- amorphous Si3N4 with 4.3 NH2 and 4.3 NH per nm², reaction N-H* + HfCl4 → N-HfCl3* + HCl at a full inhibitor layer of butanoic acid (bound by nPrCOOH + NH2* → C4H7O2* + NH3; 4.3 per nm²), 1.16 nm² cell: optB88-vdW//r2SCAN+rVV10 (remark: not checked against measurements; from a constrained structure, not a true saddle; its edge-sharing tetrahedra may be unusually reactive; one patch of a glass that a learned potential made; the slab has a lower form; the true top may be higher) ΔE‡ relative to the separated reactants 0.27 eV, activation energy from the adsorbed state 1.43 eV, transition-state energy difference between the inhibited and uninhibited surfaces (inhibited − uninhibited, each at its best site) 1.49 eV
- clean Ru(0001) surface, reaction [C2H3O2]* + Ru(EtCp)(dmpd) → dmpd* + [C2H3O2]Ru(EtCp)* (Ru(EtCp)(dmpd) = (2,4-dimethylpentadienyl)(ethylcyclopentadienyl)ruthenium) at a full inhibitor layer of acetic acid (bound by AcOH → C2H3O2* + ½ H2; 7.6 per nm²), 1.57 nm² supercell: optB88-vdW//r2SCAN+rVV10 (remark: not checked against measurements; a surface atom is drawn up, over an unknown barrier; from a constrained structure, not a true saddle; its electronic state is in doubt) ΔE‡ relative to the separated reactants 7.46 eV, activation energy from the adsorbed state 8.10 eV
- a-Al2O3 (7.2 OH/nm²), reaction SiH3Me → SiH2Me* + H* (SiH3Me = methylsilane), 1.11 nm² supercell: r2SCAN+rVV10 (remark: this method missed its lab check on barriers; one patch of a glass that a learned potential made; the slab has a lower form) ΔE‡ relative to the separated reactants 0.46 eV
- α-cristobalite SiO2(101) surface with 4.9 single silanols/nm², etch step (*O)3SnF + HF(g) → (*O)2SnF2···*OH (HF adding across the Sn-O back bond; Sn in place of the reacting Si atom), 1.63 nm² surface cell: r2SCAN+rVV10 (remark: this method missed its lab check on barriers) saddle-point energy relative to the separated-reactant asymptote -0.40 eV, backward activation energy E_a,b 0.51 eV
- amorphous HfO2 with 6.7 OH per nm², reaction [C5H7O2]* + Hf(NMe2)4 → NMe2* + [C5H7O2]Hf(NMe2)3* (Hf(NMe2)4 = tetrakis(dimethylamido)hafnium) at a full inhibitor layer of acetylacetone (enol) (bound by Hacac + OH* → C5H7O2* + H2O; 3.3 per nm²), 1.19 nm² cell: optB88-vdW//r2SCAN+rVV10 (remark: not checked against measurements; from a constrained structure, not a true saddle; one patch of a glass that a learned potential made) ΔE‡ relative to the separated reactants 1.13 eV, activation energy from the adsorbed state 2.13 eV
- clean Mo(110) surface, reaction Hf(NMe2)4 → Hf(NMe2)3* + NMe2* (Hf(NMe2)4 = tetrakis(dimethylamido)hafnium) at a full inhibitor layer of acetylacetone (enol) (bound by Hacac → C5H7O2* + ½ H2; 3.3 per nm²), less one molecule per cell,, 1.54 nm² supercell: rev-vdW-DF2//r2SCAN+rVV10 (remark: not checked against measurements; an unconfirmed saddle) ΔE‡ relative to the separated reactants 0.72 eV, activation energy from the adsorbed state 1.38 eV, transition-state energy difference between the inhibited and uninhibited surfaces (inhibited − uninhibited, each at its best site) 3.46 eV
- clean W(110) surface, reaction [CH3O3S]* + HfCp(NMe2)3 → NMe2* + [CH3O3S]Hf(C5H5)(NMe2)2* (HfCp(NMe2)3 = (cyclopentadienyl)tris(dimethylamido)hafnium) at a full inhibitor layer of methanesulfonic acid (bound by MeSO3H → CH3SO3* + ½ H2; 6.1 per nm²), less one molecule per cell,, 1.48 nm² supercell: optB88-vdW//r2SCAN+rVV10 (remark: not checked against measurements; a lower path may exist; from a constrained structure, not a true saddle) ΔE‡ relative to the separated reactants 4.85 eV, activation energy from the adsorbed state 5.89 eV
- clean TiN(100) surface, reaction MoO2Cl2 → MoO2Cl* + Cl* at a full inhibitor layer of aniline (bound by aniline → C6H6N* + ½ H2; 4.5 per nm²), less one molecule per cell,, 1.78 nm² supercell: r2SCAN+rVV10 (remark: not checked against measurements) ΔE‡ relative to the separated reactants -3.21 eV, activation energy from the adsorbed state 0.75 eV, transition-state energy difference between the inhibited and uninhibited surfaces (inhibited − uninhibited, each at its best site) 0.74 eV, final-state energy with products adsorbed, relative to reactants at infinite separation -3.22 eV